## theta-aluminum oxide, interstitial Mo diffusion, path: the lowest for long-range travel along one line, charge +2
DFT-PBEsol results
remark: not checked against measurements
migration barrier: 0.81 eV

## the aqueous cleavage of the Si-O bond of Si(OH)F2-OH by HF with HCl, 3 further explicit waters, etchant at 1 mol/L, its parts already together, associative path
DLPNO-CCSD(T)/CBS//B3LYP-D4 plus ωB97M-V/SMD solvation results
remark: this method missed its lab check
G(reactant complex) − G(separated reactants) at 25 °C: 16.4 kJ mol⁻¹
relative Gibbs energy of TS1 (Si-F bond forming and H transfer, 25 °C, separated reactants taken as zero): 43.6 kJ mol⁻¹
free energy of intermediate 1 (adduct) at 25 °C with respect to the separated reactants: 14.3 kJ mol⁻¹
ΔG of TS2 vs. separated reactants (H transfer, 25 °C): 30.2 kJ mol⁻¹
G_rel of intermediate 2 (adduct, 25 °C, reference: reactants at infinite separation): 1.7 kJ mol⁻¹
TS3 free energy vs. free reactants (Si-O bond rupture, 25 °C): 18.5 kJ mol⁻¹